Simulation summary

Al3Mn4 in I4/mmm, no. 139, (001)-oriented surface, 10.4 Å film | PBEsol | work function φ 3.7 eV
Fe4ZrSi2 in P4_2/mnm, no. 136, (001)-oriented surface, 3.7 Å film | PBEsol | work function φ 4.8 eV
MnPt5 in Cmmm, (100) surface, 7.7 Å film | MGGAC | work function φ 5.2 eV
VWS4 in Cm, no. 8, free-standing 2D crystal, 2 layers | mBEEF | work function φ 6.2 eV
AlAg8 in I4/mmm, no. 139, (100)-oriented surface, 8.5 Å film | AM05 | work function φ 4.0 eV
Al4CuIr5 in P4/mmm, no. 123, (110)-oriented surface, 4.2 Å film | r²SCAN+rVV10 | work function φ 5.1 eV
Ni5Mn in Cmmm, no. 65, (100)-oriented surface, 7.0 Å film | HSE06 | work function φ 4.2 eV
CuPt2 in I4/mmm, no. 139, (001)-oriented surface, 11.2 Å film | SCAN+rVV10 | work function φ 5.9 eV
SrMg2PtIn in I4mm, (100) surface, 13.1 Å film | LDA | work function φ 2.9 eV
TiHf2NbO8 in Cmmm, (010) surface, 10.2 Å film | r2SCAN | work function φ 4.0 eV
Pb3Yb in Pm-3m, no. 221, (111)-oriented surface, 5.6 Å film | TM | work function φ 3.5 eV
WHf2Si2 in P4/mbm, no. 127, (101)-oriented surface, 13.0 Å film | PBEsol | work function φ 3.9 eV
AlPt2Mg in I4/mmm, no. 139, (100)-oriented surface, 4.1 Å film | PBEsol | work function φ 4.2 eV
Pt2Co in I4/mmm, no. 139, (110)-oriented surface, 7.6 Å film | GAM | work function φ 5.0 eV
MgTi2Pt2 in P4/mbm, (100) surface, 3.8 Å film | PBEsol | work function φ 4.2 eV
BaGa3, (10-11) film, about 7 Å thick, with Al for the outermost Ga | r2SCAN | work function φ 3.6 eV
In4Pd4Mg5 in I4/m, no. 87, (110)-oriented surface, 8.6 Å film | HSE06 | work function φ 3.9 eV
TaNbMoMn in F-43m, (110) surface, 4.4 Å film | HSE06 | work function φ 4.4 eV
PtY3Mg3Si2 in P-62m, no. 189, (10-10)-oriented surface, 18.6 Å film | SCAN+rVV10 | work function φ 3.0 eV
VMo4 in C2/m, (100) surface, 12.6 Å film | MS-PBEl | work function φ 4.0 eV
SrCuMnTe3 in P21/m, (010) surface, 8.3 Å film | HISS | work function φ 5.0 eV
Ni3Sr2 in P-3m1, no. 164, (10-10)-oriented surface, 10.5 Å film | HSE03 (remark: doubtful: the cells may be in different spin or electronic states, so their differences needn't come from the stated change) | work function φ 2.9 eV
MnSeF in P3m1, no. 156, free-standing 2D crystal, 4 layers | rVV10 (remark: doubtful) | work function φ 5.3 eV
Ru2YGe2 in I4/mmm, no. 139, (100)-oriented surface, 8.4 Å film | PBEsol | work function φ 4.5 eV